## Ba2TiMoO6 (I4/mmm), S-for-O substitution, 1 in 18
r2SCAN+rVV10 results
remark: doubtful: it includes the strain energy of another functional's geometry
substitution energy: 4.3 eV

## Hf5MoN6 (P-62m)
r2SCAN+SOC results
density of states within about 0.4 eV of the Fermi level: 0.320 states/eV per atom

## Zr4Co7Ge6 (Im-3m), In-for-Zr substitution, 1 in 8
HSE06 hybrid DFT results
substitution energy: 2.6 eV

## In3B3P5As (P3m1), Cd-for-In substitution (site 2 of 3), 1 in 9
r2SCAN meta-GGA results
density of states within about 0.4 eV of the Fermi level: 0.108 states/eV per atom

## MgHgZn4S6 (P3m1), neutral Hg on the Zn site (site 1 of 4), 36-atom cell
r2SCAN meta-GGA results
mean outward shift of the defect site's first shell of neighbours: 0.181 Å
largest shift of a host atom: 0.190 Å

## InGeO3 (P-31m), Pb-for-Ge substitution, 1 in 6
HSE06 hybrid DFT results
theoretical widest gap near the Fermi level: 2.289 eV
theoretical gap between filled and empty levels: 2.289 eV

## HfZrIr2Sb2 (P-42m)
PET-OMat-S (machine-learned potential) results
volume: 22 Å³/atom

## Al6NP4As (Pm), neutral Al vacancy (site 4 of 6), 48-atom cell, from the pure elements
GGA-PBEsol results
remark: doubtful
defect formation energy: 4.1 eV

## Y2Pt3PdGa4 (C222)
r2SCAN meta-GGA results
density of states within about 0.4 eV of the Fermi level: 0.506 states/eV per atom

## CrCdO6I (P312)
HSE06 hybrid DFT results
remark: not the ground state
theoretical widest gap near the Fermi level: 2.467 eV
theoretical gap between filled and empty levels: 2.467 eV
largest spin moment on one atom: 2.574 μB

## Ti3S4Se2 (P3m1), neutral S vacancy (site 1 of 4), 36-atom cell, from the pure elements
rVV10 results
defect formation energy: 2.8 eV

## TiMo5Al2 (R-3m), neutral Mo vacancy (next to 4 Al, 9 Mo and 1 Ti), 32-atom cell, from the pure elements
GGA-PBEsol results
remark: doubtful
defect formation energy: 0.7 eV

## Zr2TiGeO8 (P2)
RS-DDH results
theoretical widest gap near the Fermi level: 5.228 eV
theoretical gap between filled and empty levels: 5.228 eV

## Fe5Co7 (P3m1)
HSE12s results
density of states within about 0.4 eV of the Fermi level: 0.349 states/eV per atom
spin polarisation near the Fermi level: -38.79 %
largest spin moment on one atom: 3.525 μB

## VPd11 (Cmmm)
MACE-MPA-0 (machine-learned potential) results
lowest optical phonon at the zone centre (negative if imaginary): 95.93 cm⁻¹

## hexagonal Rb2GeF6 (P63mc), neutral Ge vacancy, 36-atom cell
r2SCAN meta-GGA results
remark: doubtful: the cell, or its vacuum, may be too small for this result
net spin moment of the cell: 4 μB
largest spin moment on one atom: 0.770 μB

## Y4Zr3O12 (P-1)
GGA-PBEsol results
mean electron mass: 1.59 m_e

## BaSrRu2Ir2O12 (C2)
r2SCAN meta-GGA results
remark: doubtful
energy of formation: -1.5 eV/atom

## Na3CuHg2Ge2S8 (C2)
HSE06 hybrid DFT results
mean distance from Na to its 4 nearest neighbours: 2.669 Å
mean distance from Cu to its 4 nearest neighbours: 2.409 Å

## ScMoCr4 (F-43m)
r2SCAN meta-GGA results
density of states within about 0.4 eV of the Fermi level: 0.678 states/eV per atom

## Pt3Ni2CuAl6 (Cmmm), neutral Al on the Ni site, 24-atom cell
r2SCAN meta-GGA results
density of states within about 0.4 eV of the Fermi level: 0.272 states/eV per atom

## Ba2PdGe(11-20) slab (R3m), 6.7 Å film
vdW-DF3-opt1 results
remark: doubtful: it includes the strain energy of another functional's geometry
surface energy: 0.6 J/m2

## CaZn4Al2 (I4/mmm), Tl substituting for Al, 1 in 8
HSE06 hybrid DFT results
density of states within about 0.4 eV of the Fermi level: 0.339 states/eV per atom

## Li2AgPSe4 (I-42m)
GGA-PBEsol results
extinction coefficient at 193 nm: 1.495
long-wavelength refractive index (mean over directions): 2.683

## HfVW2O10 (Cm)
r2SCAN meta-GGA results
density: 6.736 g/cm³
mean distance to the nearest neighbour: 1.857 Å
lattice constant a: 7.700 Å
lattice constant b: 7.578 Å
lattice constant c: 6.619 Å
β of the conventional cell: 104.8 °

## PbC4O4 (I41/amd), neutral C vacancy (3-fold site), 36-atom cell
DFT-LDA results
net spin moment of the cell: 2 μB
largest spin moment on one atom: 1.294 μB

## Hf4PtS10 (C2/m), sheet, 1 layer
r2SCAN+rVV10 results
electron affinity: 5.1 eV

## Ti2CSb(11-20) slab (R-3m), 9.6 Å film
LDA (VWN) results
remark: doubtful: it includes the strain energy of another functional's geometry
surface energy: 2.1 J/m2

## BaSrCoVO6 (F-43m)
SG4 results
elastic Debye temperature: 599.4 K

## GaPOS3 (P1), neutral Ga vacancy, 36-atom cell, from the pure elements
r2SCAN meta-GGA results
defect formation energy: 4.7 eV

## ZrRh2Cu (P4/mmm)
r2SCAN meta-GGA results
lattice constant a: 4.012 Å
lattice constant c: 3.667 Å

## Ca3Ga2Ge2 (Immm), (010) surface, 6.7 Å film
GGA-PBEsol results
surface energy: 1.0 J/m2